MoReSi [P-62m] by PBEsol (remark: without LO-TO splitting) → ω_max(Γ) 399 cm^-1
tetragonal BaAu2B2 [#139] by MACE-MPA-0 (machine-learned potential) → elastic modulus C44 10.28 GPa, Hill-averaged Poisson ratio 0.345, polycrystalline P-wave velocity 2.800 km/s, transverse acoustic velocity v_T in polycrystalline form 1.361 km/s, Debye temperature from elastic constants 167.0 K